DFT results

According to r2SCAN meta-GGA, the point defect Ag_Mg in Zn3MgSe4 (space group P-43m, #215) (ordered alloy) (remark: this charge state isn't settled) has a Bader charge of the Ag atom in charge state +1 of 0.40 e.

At the r²SCAN+rVV10 level, the point defect Ag_Al in AlSb (space group F-43m, #216) shows a Bader charge of the Ag atom in charge state 0 of -0.11 e, a Bader charge of the Ag atom in charge state -1 of -0.14 e and a Bader charge of the Ag atom in charge state -2 of -0.16 e.

At the r2SCAN meta-GGA level, the point defect Ag_i in FeSi-type RuSi (space group P2_13, #198) (remark: the guest may have taken a host atom's site) shows a Bader charge of the Ag atom in charge state +1 of -0.28 e.

At the r2SCAN meta-GGA level, the point defect Ag_Li in trigonal NbLiO3 (remark: this charge state isn't settled) shows a Bader charge of the Ag atom in charge state +2 of 1.25 e and a Bader charge of the Ag atom in charge state -1 of 0.68 e.

According to r2SCAN meta-GGA, Ag on Al's site in InAlP2 (space group P-4m2) has a Bader charge of the Ag atom in charge state -2 of 0.14 e.

According to r²SCAN+rVV10, the point defect Ag_Ge in alpha-GeSe (space group Pnma, #62) has a Bader charge of the Ag atom in charge state -1 of 0.34 e.

According to r2SCAN meta-GGA, the point defect Ag_i in antiferroelectric ZrPbO3 has a Bader charge of the Ag atom in charge state +3 of 1.00 e, a Bader charge of the Ag atom in charge state +1 of 0.42 e and a Bader charge of the Ag atom in charge state -1 of -0.25 e.

According to r2SCAN meta-GGA, the point defect Ag_i in c-BN (remark: may be far off, from a poor partition) has a Bader charge of the Ag atom in charge state +2 of 0.75 e.